* gaseous Mo((CH3)3CNH)I3: ωB97M-V//ωB97X-D3(BJ) spin multiplicity of the ground state 3